First-principles data

## Al10Ru2Pr (Cmcm)
r²SCAN results
stiffness coefficient c11: 236 GPa
stiffness coefficient c12: 58.1 GPa
stiffness coefficient c13: 65.6 GPa
stiffness coefficient c22: 263 GPa
stiffness coefficient c23: 57.2 GPa
stiffness coefficient c33: 229 GPa